When Rb3TaS4 (Pnma) is calculated with r2SCAN+rVV10, the average net Bader charge per Rb atom is 0.83 e, the average net Bader charge per Ta atom is 2.05 e and the average net Bader charge per S atom is -1.13 e.
When Ca2NiPtP2 (Pmc21) is calculated with DFT-r2SCAN, the average net Bader charge per Ca atom is 1.42 e, the average net Bader charge per Ni atom is -0.20 e, the average net Bader charge per Pt atom is -0.91 e and the average net Bader charge per P atom is -0.87 e.